Computed values

| Compound | Case | Method | Remark | Removal energy at the easiest site found, with any ligands taken from the surface [eV] |
|---|---|---|---|---|
| I-covered CoSi2(111), Si-Co-Si trilayer terminated (8.2 I per nm², starting from the bare surface) | removal of one surface atom as Co(g), in-plane supercell area: 1.10 nm2 | rev-vdW-DF2//r²SCAN+rVV10 | not checked against measurements; an upper bound | 6.77 |
| surface formed by adsorbing HBr on bare GaAs(110) at an areal density of 8.9 nm⁻² | removal of one surface atom as GaBr3(g), in-plane supercell area: 1.35 nm2 | HSE06//r²SCAN+rVV10 | not checked against measurements; a rebuilt layer, which a real surface needn't reach; an upper bound | 0.41 |
| initially unpassivated silver (111) surface with bromine adsorbed to an areal density of 13.9 atoms/nm² | removal of one surface atom as AgBr(g), in-plane supercell area: 0.86 nm2 | rev-vdW-DF2//r²SCAN+rVV10 | not checked against measurements; a rebuilt layer, which a real surface needn't reach; an upper bound | 2.14 |
| initially bare β-Si3N4(10-10), after adsorbing 4.5 HBr per nm² | removal of one surface atom as NH3(g), 1.32 nm² cell | r²SCAN+rVV10 | not checked against measurements; a rebuilt layer, which a real surface needn't reach; an upper bound | 6.97 |
| α-Al2O3(0001) (initially bare) at a coverage of 7.3 HBr/nm² | removal of one surface atom as AlBr3(g), in-plane supercell area: 1.37 nm2 | r²SCAN+rVV10 | not checked against measurements; a rebuilt layer, which a real surface needn't reach; an upper bound | 1.04 |
| hydroxylated anatase TiO2(001), with 4.7 terminal OH per nm², after replacing 4.7 OH per nm² by Cl | removal of one surface atom as TiCl4(g), 1.28 nm² cell | RPBE//r²SCAN+rVV10 | not checked against measurements; an upper bound | 3.16 |
| rearranged fluorinated hex-La2O3(0001) carrying F and 1.7 adsorbed HF per nm² | removal of one surface atom as LaF3(g), in-plane supercell area: 1.20 nm2 | r²SCAN+rVV10 | not checked against measurements; a rebuilt layer, which a real surface needn't reach; an upper bound | 6.33 |
| initially bare NbN(100), after adsorbing 5.2 H per nm² | removal of one surface atom as NH3(g), 0.78 nm² cell | r²SCAN+rVV10 | not checked against measurements; a rebuilt layer, which a real surface needn't reach; an upper bound | 1.63 |
| initially bare rutile GeO2(110), after replacing 1.9 O per nm² by 2 Br each | removal of one surface atom as GeBr4(g), 1.07 nm² cell | RPBE//r²SCAN+rVV10 | not checked against measurements; an upper bound; sensitive to the slab's thickness | -0.43 |
| initially clean monoclinic WO3(001) with 1.8 O per nm² each replaced by 2 Cl | removal of one surface atom as WO2Cl2(g), in-plane supercell area: 1.08 nm2 | HSE06//r²SCAN+rVV10 | not checked against measurements; an upper bound | 2.03 |
| H-terminated Ge(111) (one H per top Ge atom) with 7.2 H per nm² replaced by Br | removal of one surface atom as GeBr2(g), in-plane supercell area: 1.25 nm2 | RPBE//r²SCAN+rVV10 | not checked against measurements; an upper bound | 1.39 |
| initially bare cubic TaN(100), after adsorbing 10.4 H per nm² | removal of one surface atom as NH3(g), 0.77 nm² cell | rev-vdW-DF2//r²SCAN+rVV10 | not checked against measurements; a rebuilt layer, which a real surface needn't reach; an upper bound; r2SCAN+rVV10's magnetism here may be an artefact; the slab may be too thin; the starting surface has a lower form | 2.80 |
| initially bare Ir(100), after adsorbing 0.9 Br per nm² | removal of one surface atom as Ir(g), 1.18 nm² cell | r²SCAN+rVV10 | not checked against measurements; an upper bound | 7.92 |
| rearranged form of bare C54-TiSi2(001), after adsorbing 3.8 O per nm² | removal of one surface atom as TiO2(g), in-plane supercell area: 1.57 nm2 | RPBE//r²SCAN+rVV10 | not checked against measurements; a rebuilt layer, which a real surface needn't reach; an upper bound | 5.03 |
| 4H-SiC(0001) terminated by one H per top-layer Si atom, after adsorption of 12.2 H nm⁻² | removal of one surface atom as SiH3(g), in-plane supercell area: 0.98 nm2 | RPBE//r²SCAN+rVV10 | not checked against measurements; a rebuilt layer, which a real surface needn't reach; an upper bound; on the hexagonally stacked one of this polytype's two terraces | 2.76 |
| amine-functionalized monoclinic HfO2(001) with 3.8 NH2/nm² and 3.8 OH/nm², both in bridging sites, after HF adsorption at 3.8 molecules/nm² | removal of one surface atom as H2O(g), in-plane supercell area: 1.05 nm2 | HSE06//r²SCAN+rVV10 | not checked against measurements; a rebuilt layer, which a real surface needn't reach; an upper bound; the starting surface has a lower form | 1.65 |
| initially unpassivated ruthenium (10-10) surface with fluorine adsorbed to an areal density of 13.1 atoms/nm² | removal of one surface atom as RuF4(g), in-plane supercell area: 0.92 nm2 | RPBE//r²SCAN+rVV10 | not checked against measurements; an upper bound; r2SCAN+rVV10's magnetism here may be an artefact | 2.44 |
| initially unpassivated, dimerized diamond (100) in the symmetric (2×1) structure, after adsorbing 11.9 chlorine atoms per nm² | removal of one surface atom as CCl(g), in-plane supercell area: 1.01 nm2 | r²SCAN+rVV10 | not checked against measurements; an upper bound; r2SCAN+rVV10's magnetism here may be an artefact | 6.73 |
| rearranged form of hydroxylated tetragonal SrTiO3(001), SrO-ended, with OH that bridge two Sr and lattice OH, after replacing 5.0 OH per nm² by Cl | removal of one surface atom as SrCl2(g), 1.21 nm² cell | RPBE//r²SCAN+rVV10 | not checked against measurements; a rebuilt layer, which a real surface needn't reach; an upper bound | 2.57 |
| initially unpassivated gold (111) surface with chlorine adsorbed to an areal density of 13.7 atoms/nm² | removal of one surface atom as AuCl2(g), in-plane supercell area: 0.87 nm2 | RPBE//r²SCAN+rVV10 | not checked against measurements; a rebuilt layer, which a real surface needn't reach; an upper bound | 0.60 |
| F-covered ZrN(100) at a coverage of 9.5 F atoms/nm², starting from the clean surface | removal of one surface atom as NF3(g), in-plane supercell area: 0.84 nm2 | RPBE//r²SCAN+rVV10 | not checked against measurements; a rebuilt layer, which a real surface needn't reach; an upper bound; its electronic state is in doubt | 14.40 |
| α-cristobalite SiO2(101), reconstructed and bearing NH2, with 3.7 HF nm⁻² adsorbed | removal of one surface atom as H2O(g), in-plane supercell area: 1.63 nm2 | rev-vdW-DF2//r²SCAN+rVV10 | not checked against measurements; an upper bound; the surface is metastable, as it has a lower form | 1.48 |
| initially unpassivated copper (100) surface with fluorine adsorbed to an areal density of 23.7 atoms/nm² | removal of one surface atom as CuF(g), in-plane supercell area: 1.01 nm2 | r²SCAN+rVV10 | not checked against measurements; a rebuilt layer, which a real surface needn't reach; an upper bound | 3.65 |
| formerly bare GaN(10-10) after exchanging 6.1 N per nm² for F at 3 F per N | removal of one surface atom as GaF3(g), in-plane supercell area: 0.99 nm2 | RPBE//r²SCAN+rVV10 | not checked against measurements; a rebuilt layer, which a real surface needn't reach; an upper bound | 0.16 |